Simulation summary

Sc2RuPd intermetallic (P4/mmm) was studied in PBEsol, where its bulk modulus B equals 142 GPa.

A silicon dopant on an arsenic site in FrK2As (francium potassium arsenide) (Fm-3m) (1 out of 8) was studied in r2SCAN, where its theoretical largest gap near EF equals 0.543 eV and its theoretical HOMO-LUMO energy gap ΔEHL equals 0.000 eV.

Sc6MnAs2 (scandium manganese arsenide) (P-62m) was studied in LDA, where its density of states within about 0.2 eV of the Fermi energy equals 0.741 states/eV per atom.

Within optPBE-vdW, a neutral gallium vacancy (site 3 of 3) in In4Ga3Sb7 (indium gallium antimonide) (Imm2) (supercell size: 28 atoms) is found to have a theoretical HOMO-LUMO energy gap ΔEHL of 0.000 eV.

A niobium dopant on a tantalum site (site 3 of 5) in Ta5W2CN6 (P3m1) (Nb doping level: 6.67%) was studied in HSE06, where its density of states within about 0.4 eV of the Fermi energy equals 0.240 states/eV per atom.

A vanadium dopant on a tungsten site in W4MoO12 (tungsten molybdenum oxide) (I4/mmm) (1 out of 8) was studied in r2SCAN, where its lattice parameter a equals 7.553 Å, its unit-cell edge length c equals 7.214 Å, its mean distance between the dopant and its 6 nearest neighbours equals 1.951 Å and its change in average atomic volume equals -1.015 %.

The (110) face of Sc5RuPd4 intermetallic (P4/mmm) (4.6 Å thick) was studied in PBEsol, where its WF equals 3.61 eV.

Cu2CdSnSSe3 (Cm) was studied in HISS, where its theoretical HOMO-LUMO energy gap ΔEHL equals 1.155 eV.

Within r2SCAN, a manganese dopant on a tungsten site in h-tungsten(VI) oxide (P6/mmm) (Mn doping level: 16.7%) is found to have a maximum site-projected spin moment of 2.324 Bohr magnetons.

A neutral germanium vacancy in TiPdGe (titanium palladium germanide) (P-6m2) (36-site supercell, all Δμ = 0 relative to the elemental phases) was studied in r2SCAN, where its formation energy E_f equals 2.78 eV.

SiC2N4 (Pn-3m) was studied in r2SCAN, where its theoretical largest gap near EF equals 4.810 eV and its theoretical HOMO-LUMO energy gap ΔEHL equals 4.810 eV.

The (100) surface of Rb2AgVSe4 (Fddd) (5.9 Å film) was studied in HISS, where its magnetic moment per atom equals 0.12 μ_B/atom.

Within PET-MAD-S 1.6 (machine-learned potential), La2PdZn intermetallic (P21/m) (remark: doubtful: it relaxed to a cell whose proportions differ from the given one's by over 8%) is found to have a formation energy from the elements of -0.59 eV/atom.

Within SevenNet-0 (machine-learned potential), a zinc dopant on a gallium site (site 1 of 4) in Ga4Al4NP7 (P1) (1 out of 8) is found to have a substitution energy of 0.32 eV.

Pb substituting for Sb in Y8Sb3PTe4 (R-3m) (1 in 6) was studied in BEEF-vdW (remark: doubtful: it includes the strain energy of another functional's geometry), where its substitution energy equals 1.39 eV.

Within PBEsol, Cu2ZnBr4 (copper zinc bromide) (I-42m) is found to have a Debye temperature from elastic wave velocities of 173.3 K.

The (001) face of VAl12 intermetallic (Im-3) (3.8 Å thick) was studied in r2SCAN, where its mean nearest-neighbor separation equals 2.670 Å, its geometric slab thickness excluding atomic radii equals 2.761 Å and its shortest interatomic contact equals 2.660 Å.

Within HSE06, the (100) face of Hf2AlSi2 (hafnium aluminum silicide) (Immm) (3.8 Å thick) (remark: doubtful: it includes the strain energy of another functional's geometry) is found to have a surface energy σ of 1.81 J m-2.

Within r2SCAN, a neutral Al vacancy in Mn2FeAl (F-43m) (32-atom cell) (remark: doubtful: a reported test of magnetic order or of stability may not show what is said of it) is found to have a cell spin magnetic moment of 73.67 Bohr magnetons and a maximum site-projected spin moment of 3.920 Bohr magnetons.

Within r2SCAN, a neutral nitrogen vacancy in a sheet of UNI (supercell size: 24 atoms) (remark: doubtful) is found to have a WF of 4.30 eV.

The (100) face of CoAu3Cu2Sn6 intermetallic (C2/m) (19.4 Å thick) was studied in HISS, where its theoretical band gap equals 0.00 eV.

A neutral yttrium-on-magnesium antisite (next to 10 Mg, 1 Mn and 1 Y) in Mg14YMn intermetallic (P-6m2) (supercell size: 32 atoms) was studied in HSE06, where its density of states within about 0.4 eV of the Fermi energy equals 0.423 states/eV per atom, its spin polarisation near the Fermi level equals -3.95 %, its cell spin magnetic moment equals 9.117 Bohr magnetons and its maximum site-projected spin moment equals 4.611 Bohr magnetons.

Within mBJ, Ba2NbIrO6 (barium niobium iridium oxide) (Fm-3m) is found to have a theoretical largest gap near EF of 1.878 eV and a theoretical HOMO-LUMO energy gap ΔEHL of 1.878 eV.

Mg5SeS3Te (Cm) was studied in HSE06, where its average distance from Se to its 6 nearest neighbors equals 2.732 Å and its average distance from S to its 6 nearest neighbors equals 2.661 Å.

Within HSE06, a neutral gallium-on-yttrium antisite in YGa5Al intermetallic (P4/mmm) (28-site supercell, all Δμ = 0 relative to the elemental phases) (remark: doubtful: it includes the strain energy of another functional's geometry) is found to have a formation energy E_f of 2.64 eV.

Within PBEsol, a phosphorus dopant on a carbon site in TiNb3CN3 (Pm-3m) (1 out of 4) is found to have a density of states within about 0.4 eV of the Fermi energy of 0.418 states/eV per atom.

Within r2SCAN, the (100) face of Ta5Mo2 intermetallic (I4/mmm) (8.1 Å thick) is found to have a mean nearest-neighbor separation of 2.702 Å, a geometric slab thickness excluding atomic radii of 6.312 Å and a shortest interatomic contact of 2.597 Å.

NaGeF2Br (P21/m) was studied in HSE06, where its theoretical band gap equals 4.71 eV.

Within r2SCAN, a neutral Ca-on-Pt antisite in CaMg2Pt (Pnma) (32-atom cell, from the pure elements) is found to have a formation energy E_f of 4.45 eV.

Within MS1, the (100) surface of SnGe4Si (I-4m2) (4.1 Å film, hydrogen-capped) is found to have an electron affinity (EA) of 3.09 eV.

The (001) face of lanthanum vanadate (LaVO4) (I41/a) (14.8 Å thick) was studied in mTASK, where its ionization potential equals 6.93 eV.

Neutral hydrogen at an interstitial site in GaGeSb (R-3m) (24-site supercell, all Δμ = 0 relative to the elemental phases) was studied in SOGGA (remark: doubtful: it includes the strain energy of another functional's geometry), where its formation energy E_f equals 0.88 eV.